TlInCdGeSe4 in I222, No. 23 by MACE-MPA-0 (machine-learned potential) (remark: doubtful: the cell and its end members may not have kept one structure) → mixing energy relative to Tl2CdGeSe4 and In2CdGeSe4 in the I-42m structure 0.519 meV atom⁻¹